HSE06+D3(BJ) run on cadmium iodide (CdI₂) (No. 160), 2D sheet, 2 layers finished: computed band gap = 3.30 eV [experiment: bulk CdI2 (phase not stated): band gap = 3.48 eV]
PBEsol run on iron (Fe) (No. 225), (001) surface, 6.8 Å film (remark: doubtful) finished: density of states within about 0.2 eV of the Fermi level = 0.936 states/eV per atom, spin polarisation near the Fermi level = -24.86 %, largest spin moment on one atom = 2.543 μB
r²SCAN run on magnesium fluoride (MgF₂) (No. 74), bismuth-for-magnesium substitution, 1 in 8 (remark: doubtful: it includes the strain energy of another functional's geometry) finished: substitution energy = 6.37 eV
PBEsol run on manganese chromite (MnCr₂O₄) (No. 216), neutral missing manganese atom (site 2 of 2), 28-atom cell, from the pure elements finished: formation energy = 1.83 eV